r2SCAN with semicore states predicts that an O atom (bonded to 2 Ga and 1 Zn at 1.83 to 1.94 Å) in amorphous Ga-Zn mixed oxide with a molar Ga-to-Zn ratio of 1:1 (defect-free, quenched sample 4) (remark: such values missed their lab check; a learned potential made the glass) has an electric quadrupole coupling constant C_Q of the O-17 nucleus of 4.96 MHz.
LAK on r2SCAN geometries gives an O atom (bonded to 1 In and 3 Zn at 1.95 to 2.21 Å) in amorphous phase of In-Ga-Zn-O with 1:1:4 cation stoichiometry (defect-free, quenched sample 6) (remark: such values missed their lab check; a learned potential made the glass) an electric quadrupole coupling constant C_Q of the O-17 nucleus of -1.81 MHz.
LAK on r2SCAN geometries predicts that an O atom (bonded to 3 Ga; 3.82 Å from the defect) at an O vacancy with one H 2.4 Å away (charge -1; as H on metal; the missing O was bonded to 4 Ga; the metals nearest to the vacant site are Ga at 1.2 Å, Ga at 1.5 Å, Ga at 3.2 Å, Ga at 3.4 Å and Ga at 3.4 Å) in amorphous Ga2O3 (remark: such values missed their lab check; a learned potential made the glass; metals trap two of the electrons) has an electric quadrupole coupling constant C_Q of the O-17 nucleus of 5.31 MHz.
HSE06 on r2SCAN geometries gives an O atom (bonded to 4 In; 2.93 Å from the defect) at interstitial H (charge -1; as H on metal; nearest metals In at 1.8 Å, In at 1.9 Å, In at 3.0 Å, In at 3.1 Å and In at 3.1 Å) in amorphous In-Ga mixed oxide with a molar In-to-Ga ratio of 3:1 (remark: such values missed their lab check; a learned potential made the glass; usually not the lowest form at this charge) an electric quadrupole coupling constant C_Q of the O-17 nucleus of -1.96 MHz.
HSE06 on r2SCAN geometries gives an O atom (bonded to 3 In and 1 Zn; 3.56 Å from the defect) at an O vacancy with one H 3.5 Å away (charge -1; as H on metal; the missing O was bonded to 1 In and 3 Zn; the metals nearest to the vacant site are In at 1.6 Å, Zn at 1.9 Å, Zn at 2.6 Å, Zn at 2.6 Å and Zn at 3.0 Å) in amorphous In-Zn oxide (In:Zn = 1:5) (remark: such values missed their lab check; a learned potential made the glass; metals trap two of the electrons, and in HSE06 such forms are almost never as stable as charge +1; includes a lasting rearrangement of the glass) an electric quadrupole coupling constant C_Q of the O-17 nucleus of -1.61 MHz.
LAK on r2SCAN geometries gives an O atom (bonded to 2 In, 1 Ga and 1 Zn; 3.19 Å from the defect) at an O vacancy (charge 0; the missing O was bonded to 1 In and 2 Zn; nearest metals Zn at 1.6 Å, Zn at 1.6 Å, In at 2.1 Å, Zn at 2.8 Å and In at 3.0 Å) in amorphous phase of In-Ga-Zn-O with 1:1:2 cation stoichiometry (remark: such values missed their lab check; a learned potential made the glass) an electric quadrupole coupling constant C_Q of the O-17 nucleus of 2.15 MHz.
r²SCAN predicts that an O atom (bonded to 3 Ga; 3.71 Å from the defect) at interstitial H (charge +1; as a hydroxyl; nearest metals Ga at 2.3 Å, Ga at 2.5 Å, Ga at 2.5 Å, Ga at 2.7 Å and Zn at 2.8 Å) in amorphous Ga-Zn mixed oxide with a molar Ga-to-Zn ratio of 2:1 (remark: such values missed their lab check; a learned potential made the glass; includes a lasting rearrangement of the glass) has an electric quadrupole coupling constant C_Q of the O-17 nucleus of 5.27 MHz and an EFG asymmetry parameter η of 0.49.
r2SCAN with semicore states predicts that an O atom (bonded to 4 Zn at 1.96 to 2.03 Å) in amorphous Ga-Zn mixed oxide with a molar Ga-to-Zn ratio of 1:5 (defect-free, quenched sample 4) (remark: such values missed their lab check; a learned potential made the glass) has an electric quadrupole coupling constant C_Q of the O-17 nucleus of 3.39 MHz.
r2SCAN with semicore states predicts that an O atom (bonded to 1 In and 2 Ga at 1.81 to 2.14 Å) in amorphous In-Ga mixed oxide with a molar In-to-Ga ratio of 1:1 (defect-free, quenched sample 5) (remark: such values missed their lab check; a learned potential made the glass) has an electric quadrupole coupling constant C_Q of the O-17 nucleus of 4.97 MHz.
HSE06 on r2SCAN geometries predicts that an O atom (bonded to 4 Zn; 3.08 Å from the defect) at interstitial H (charge -1; as a hydroxyl; nearest metals Zn at 2.3 Å, Zn at 2.4 Å, Zn at 2.5 Å, In at 2.9 Å and Zn at 2.9 Å) in amorphous phase of In-Ga-Zn-O with 5:1:6 cation stoichiometry (remark: such values missed their lab check; a learned potential made the glass; it may ionize in a larger cell; metals trap two of the electrons, and in HSE06 such forms are almost never as stable as charge +1; includes a lasting rearrangement of the glass; the sign means little, as η is near 1) has an electric quadrupole coupling constant C_Q of the O-17 nucleus of 1.57 MHz.
r²SCAN gives an O atom (bonded to 4 In; 3.83 Å from the defect) at interstitial H (charge -1; as H on metal; nearest metals In at 1.8 Å, In at 2.1 Å, In at 2.8 Å, Ga at 3.1 Å and In at 3.2 Å) in amorphous phase of In-Ga-Zn-O with 2:1:1 cation stoichiometry (remark: such values missed their lab check; a learned potential made the glass; usually not the lowest form at this charge) an electric quadrupole coupling constant C_Q of the O-17 nucleus of -3.10 MHz and an EFG asymmetry parameter η of 0.53.
HSE06 on r2SCAN geometries predicts that an O atom (bonded to 2 In and 1 Ga; 3.17 Å from the defect) at interstitial H (charge -1; as a hydroxyl; nearest metals Ga at 2.5 Å, Ga at 2.5 Å, In at 2.6 Å, In at 2.7 Å and In at 2.8 Å) in amorphous phase of In-Ga-Zn-O with 4:1:1 cation stoichiometry (remark: such values missed their lab check; a learned potential made the glass; the structure isn't a minimum in HSE06; metals trap two of the electrons, and in HSE06 such forms are almost never as stable as charge +1) has an electric quadrupole coupling constant C_Q of the O-17 nucleus of 5.49 MHz.
HSE06 on r2SCAN geometries predicts that an O atom (bonded to 3 In; 3.11 Å from the defect) at an O vacancy holding one H (charge -1; as H on metal; the missing O was bonded to 1 In and 2 Ga; nearest metals Ga at 1.8 Å, In at 2.1 Å, Ga at 2.4 Å, In at 3.0 Å and Ga at 3.6 Å) in amorphous In-Ga oxide (In:Ga = 1:2) (remark: such values missed their lab check; a learned potential made the glass; it may ionize in a larger cell; metals trap two of the electrons, and in HSE06 such forms are almost never as stable as charge +1) has an electric quadrupole coupling constant C_Q of the O-17 nucleus of 3.79 MHz.
LAK on r2SCAN geometries gives an O atom (bonded to 4 In at 2.06 to 2.42 Å) in amorphous In-Zn mixed oxide with a molar In-to-Zn ratio of 5:1 (defect-free, quenched sample 6) (remark: such values missed their lab check; a learned potential made the glass) an electric quadrupole coupling constant C_Q of the O-17 nucleus of 3.16 MHz.
LAK on r2SCAN geometries gives an O atom (bonded to 1 Ga and 2 Zn; 3.90 Å from the defect) at interstitial H (charge +1; as a hydroxyl; nearest metals Ga at 2.4 Å, Ga at 2.5 Å, Ga at 2.5 Å, Zn at 3.0 Å and Ga at 3.1 Å) in amorphous Ga-Zn oxide (Ga:Zn = 5:1) (remark: such values missed their lab check; a learned potential made the glass) an electric quadrupole coupling constant C_Q of the O-17 nucleus of 4.48 MHz.
r²SCAN gives an O atom (bonded to 4 In; 3.26 Å from the defect) at an O vacancy with one H 2.4 Å away (charge -1; as H on metal; the missing O was bonded to 1 In, 1 Ga and 2 Zn; the metals nearest to the vacant site are In at 1.7 Å, In at 1.9 Å, Ga at 2.5 Å, In at 2.5 Å and In at 3.4 Å) in amorphous In-Ga-Zn oxide (In:Ga:Zn = 3:2:1) (remark: such values missed their lab check; a learned potential made the glass; it may ionize in a larger cell; metals trap two of the electrons, and in HSE06 such forms are almost never as stable as charge +1) an electric quadrupole coupling constant C_Q of the O-17 nucleus of -1.81 MHz and an EFG asymmetry parameter η of 0.28.
HSE06 on r2SCAN geometries predicts that an O atom (bonded to 1 In and 3 Zn; to 1 In and 2 Zn without the defect; 2.28 Å from the defect) at interstitial H (charge -1; as H on metal; nearest metals Zn at 1.6 Å, In at 1.9 Å, Zn at 2.1 Å, Zn at 2.6 Å and Zn at 3.2 Å) in amorphous In-Zn mixed oxide with a molar In-to-Zn ratio of 1:2 (remark: such values missed their lab check; a learned potential made the glass; usually not the lowest form at this charge) has an electric quadrupole coupling constant C_Q of the O-17 nucleus of 3.93 MHz.
HSE06 on r2SCAN geometries predicts that an O atom (bonded to 2 In and 2 Ga; 2.97 Å from the defect) (the lower in coupling of 2 such) at interstitial H (charge -1; as a hydroxyl; nearest metals Zn at 2.7 Å, Ga at 2.7 Å, Ga at 2.9 Å, In at 2.9 Å and Ga at 3.2 Å) in amorphous phase of In-Ga-Zn-O with 1:3:2 cation stoichiometry (remark: such values missed their lab check; a learned potential made the glass; metals trap two of the electrons, and in HSE06 such forms are almost never as stable as charge +1) has an electric quadrupole coupling constant C_Q of the O-17 nucleus of -1.30 MHz.
r²SCAN gives an O atom (bonded to 2 In and 1 Zn; to 3 In and 1 Zn without the defect; 2.86 Å from the defect) at interstitial H (charge -1; as H on metal; nearest metals In at 1.8 Å, In at 1.9 Å, Zn at 2.9 Å, In at 3.0 Å and In at 3.2 Å) in amorphous In-Zn mixed oxide with a molar In-to-Zn ratio of 2:1 (remark: such values missed their lab check; a learned potential made the glass; usually not the lowest form at this charge) an electric quadrupole coupling constant C_Q of the O-17 nucleus of 3.66 MHz and an EFG asymmetry parameter η of 0.72.
HSE06 on r2SCAN geometries predicts that an O atom (bonded to 3 In; 3.85 Å from the defect) at interstitial H (charge +1; as a hydroxyl; nearest metals In at 2.6 Å, In at 2.7 Å, In at 2.7 Å, In at 2.9 Å and In at 2.9 Å) in am-In$_2$O$_3$ (remark: such values missed their lab check; a learned potential made the glass) has an electric quadrupole coupling constant C_Q of the O-17 nucleus of 4.93 MHz.
r2SCAN with semicore states predicts that an O atom (bonded to 1 In and 2 Ga at 1.83 to 2.13 Å) (the higher in coupling of 2 such) in amorphous phase of In-Ga-Zn-O with 2:3:1 cation stoichiometry (defect-free, quenched sample 7) (remark: such values missed their lab check; a learned potential made the glass) has an electric quadrupole coupling constant C_Q of the O-17 nucleus of 5.54 MHz.
r2SCAN with semicore states predicts that an O atom (bonded to 3 Ga at 1.86 to 1.88 Å) (the highest in coupling of 3 such) in amorphous In-Ga mixed oxide with a molar In-to-Ga ratio of 1:5 (defect-free, quenched sample 4) (remark: such values missed their lab check; a learned potential made the glass) has an electric quadrupole coupling constant C_Q of the O-17 nucleus of 6.70 MHz.
LAK on r2SCAN geometries gives an O atom (bonded to 2 In and 1 Ga at 1.87 to 2.51 Å) in amorphous phase of In-Ga-Zn-O with 10:1:1 cation stoichiometry (defect-free, quenched sample 6) (remark: such values missed their lab check; a learned potential made the glass) an electric quadrupole coupling constant C_Q of the O-17 nucleus of 3.86 MHz.
LAK on r2SCAN geometries gives an O atom (bonded to 1 Ga and 3 Zn; 2.67 Å from the defect) at an O vacancy with one H 2.9 Å away (charge -1; as H on metal; the missing O was bonded to 1 Ga and 2 Zn; the metals nearest to the vacant site are Ga at 1.5 Å, Zn at 1.7 Å, Zn at 1.8 Å, Zn at 2.7 Å and Ga at 3.3 Å) in amorphous phase of In-Ga-Zn-O with 1:3:6 cation stoichiometry (remark: such values missed their lab check; a learned potential made the glass; metals trap two of the electrons, and in HSE06 such forms are almost never as stable as charge +1) an electric quadrupole coupling constant C_Q of the O-17 nucleus of 3.28 MHz.
r²SCAN predicts that an O atom (bonded to 1 In and 3 Zn; 3.52 Å from the defect) at an O vacancy with one H 3.5 Å away (charge -1; as H on metal; the missing O was bonded to 1 In and 3 Zn; the metals nearest to the vacant site are Zn at 1.5 Å, Zn at 2.0 Å, Zn at 2.1 Å, In at 2.1 Å and In at 3.5 Å) in amorphous In-Zn oxide (In:Zn = 1:3) (remark: such values missed their lab check; a learned potential made the glass; it may ionize in a larger cell; metals trap two of the electrons, and in HSE06 such forms are almost never as stable as charge +1) has an electric quadrupole coupling constant C_Q of the O-17 nucleus of -1.26 MHz and an EFG asymmetry parameter η of 0.13.
r²SCAN gives an O atom (of a hydroxyl; neighbours In at 2.05 Å (which has 6 O), In at 2.12 Å (6 O); H at 0.978 Å; 0.98 Å from the defect) at interstitial H (charge +1; as a hydroxyl; nearest metals Ga at 2.3 Å, In at 2.5 Å, Zn at 2.5 Å, In at 2.8 Å and In at 3.4 Å) in am-InGaZnO$_4$ (remark: such values missed their lab check; a learned potential made the glass; includes a lasting rearrangement of the glass; the sign means little, as η is near 1) an electric quadrupole coupling constant C_Q of the O-17 nucleus of 6.87 MHz and an EFG asymmetry parameter η of 0.88.
r2SCAN with semicore states gives an O atom (bonded to 3 In and 1 Ga at 1.94 to 2.34 Å) in amorphous In-Ga mixed oxide with a molar In-to-Ga ratio of 2:1 (defect-free, quenched sample 8) (remark: such values missed their lab check; a learned potential made the glass) an electric quadrupole coupling constant C_Q of the O-17 nucleus of -2.51 MHz.
HSE06 on r2SCAN geometries gives an O atom (bonded to 2 Ga and 2 Zn; 3.77 Å from the defect) at an O vacancy (charge +2; the missing O was bonded to 1 Ga and 3 Zn; nearest metals Zn at 2.1 Å, Ga at 2.3 Å, Zn at 2.5 Å, Zn at 2.7 Å and Zn at 2.9 Å) in amorphous Ga-Zn oxide (Ga:Zn = 1:2) (remark: such values missed their lab check; a learned potential made the glass; includes a lasting rearrangement of the glass) an electric quadrupole coupling constant C_Q of the O-17 nucleus of 2.83 MHz.
r²SCAN predicts that an O atom (bonded to 2 In and 2 Zn; 3.80 Å from the defect) at interstitial H (charge -1; as H on metal; nearest metals In at 1.9 Å, Zn at 2.0 Å, In at 2.2 Å, In at 3.0 Å and In at 3.4 Å) in amorphous In-Zn mixed oxide with a molar In-to-Zn ratio of 1:1 (remark: such values missed their lab check; a learned potential made the glass; usually not the lowest form at this charge; includes a lasting rearrangement of the glass) has an electric quadrupole coupling constant C_Q of the O-17 nucleus of -2.14 MHz and an EFG asymmetry parameter η of 0.33.
HSE06 on r2SCAN geometries predicts that an O atom (bonded to 2 In and 2 Zn; 2.70 Å from the defect) at interstitial H (charge -1; as H on metal; nearest metals In at 1.8 Å, Zn at 2.0 Å, Ga at 2.7 Å, In at 2.8 Å and Zn at 2.9 Å) in amorphous phase of In-Ga-Zn-O with 3:1:2 cation stoichiometry (remark: such values missed their lab check; a learned potential made the glass; usually not the lowest form at this charge; includes a lasting rearrangement of the glass) has an electric quadrupole coupling constant C_Q of the O-17 nucleus of 2.56 MHz.
HSE06 on r2SCAN geometries predicts that an O atom (bonded to 1 In, 1 Ga and 1 Zn; 2.41 Å from the defect) at interstitial H (charge +1; as a hydroxyl; nearest metals In at 2.6 Å, In at 2.7 Å, In at 2.8 Å, In at 2.9 Å and Ga at 3.1 Å) in amorphous phase of In-Ga-Zn-O with 4:2:3 cation stoichiometry (remark: such values missed their lab check; a learned potential made the glass) has an electric quadrupole coupling constant C_Q of the O-17 nucleus of 5.31 MHz.
LAK on r2SCAN geometries gives an O atom (bonded to 1 In and 2 Ga at 1.87 to 2.06 Å) in amorphous phase of In-Ga-Zn-O with 5:1:3 cation stoichiometry (defect-free, quenched sample 6) (remark: such values missed their lab check; a learned potential made the glass) an electric quadrupole coupling constant C_Q of the O-17 nucleus of -3.90 MHz.